First-principles data

Formula	Theory	Energy change from the start [eV]
Si: the Si(001) surface with 3 Si added, structure b72a65	PBEsol	0.88